Simulation summary

Calculations on an O atom (bonded to 2 In and 2 Ga; 3.10 Å from the defect) at an O vacancy (charge +2; the missing O was bonded to 3 In; nearest metals In at 2.3 Å, In at 2.6 Å, In at 2.7 Å, Ga at 2.8 Å and Ga at 3.1 Å) in amorphous InGaZnO4 quenched at 3 K/ps with DFT-r2SCAN (remark: not checked against measurements; a learned potential made the glass; without the cell's charged background, about 0.2 eV higher per unit of positive charge; with the core hole its sign may differ) yield an initial-state O 1s core-level shift (CLS) from the mean O binding energy in the defect-free film of 0.55 eV and a defect-induced initial-state shift in the O 1s binding energy of the same atom of 0.33 eV.

Calculations on an O atom (bonded to 2 In, 1 Ga and 1 Zn; 3.14 Å from the defect) at an O vacancy holding one H (charge +1; as H on metal; the missing O was bonded to 2 In and 1 Ga; nearest metals In at 2.0 Å, In at 2.4 Å, Ga at 2.4 Å, Ga at 3.2 Å and Zn at 3.5 Å) in a-In–Ga–Zn–O with cation ratio In:Ga:Zn = 3:1:2 with DFT-r2SCAN (remark: not checked against measurements; a learned potential made the glass; without the cell's charged background, about 0.2 eV higher per unit of positive charge; with the core hole its sign may differ) yield an initial-state O 1s core-level shift (CLS) from the mean O binding energy in the defect-free film of 0.65 eV and a defect-induced initial-state shift in the O 1s binding energy of the same atom of 0.14 eV.